First-principles data

intermetallic Sr2PtCu3Sn4 (P-4m2, #115) / r2SCAN meta-GGA / real permittivity ε′ at 633 nm -8.5 / imaginary part of the relative permittivity at 633 nm 10
thallium silver chromium fluoride (TlAg2CrF8) (P2/m, #10) / r2SCAN+U shifted to the HSE06 gap / calculated energy difference ΔE (absorption onset minus band gap) 0.26 eV / lowest photon energy with direct absorption coefficient α_dir ≥ 10 μm⁻¹ 3.02 eV / direct-transition absorption coefficient α(589 nm) 0.00 per μm / theoretical maximum power conversion efficiency of a 0.5 μm thick solar cell from direct absorption 13.6 %
Ti4Nb2Mo (P-1) / r2SCAN meta-GGA / elastic tensor component C11 211 GPa / elastic tensor component C12 106 GPa / elastic tensor component C13 89.2 GPa / elastic tensor component C22 212 GPa / elastic tensor component C23 117 GPa / elastic tensor component C33 223 GPa
Hf2RhGa2 (P4/mbm) / r2SCAN meta-GGA / bare Drude plasma energy 3.12 eV / lowest bare plasma energy over all polarisations 2.63 eV / lowest plasmon frequency 16.36 eV / solar absorptance at zero transmittance 48 % / luminous transmittance of a 10 nm thick film 23 % / spectral width of the hyperbolic regime 0.00 eV
intermetallic Ir2MoAl (P4/mmm, #123) / r2SCAN meta-GGA / (ρλ)_max (worst transport axis) 14.5 ×10⁻¹⁶ Ω m²
NbVMn2 (P4/mmm) / r2SCAN meta-GGA / E_f -0.04 eV/atom
Tl3I2Cl (C2/c, #15) / r2SCAN shifted to the HSE06 gap + spin-orbit coupling / RI at 589 nm (along b) 2.63 / refractive index n in the crystallographic c direction at λ = 589 nm 2.64 / refractive index along a* (λ = 589 nm) 2.65
NpO2(NO3)2·3H2O (P-1) / r2SCAN+rVV10 / average QTAIM atomic volume of Np 14.4 Å^3 / average QTAIM atomic volume of N 5.5 Å^3 / average QTAIM atomic volume of H 1.8 Å^3 / average QTAIM atomic volume of O 15.4 Å^3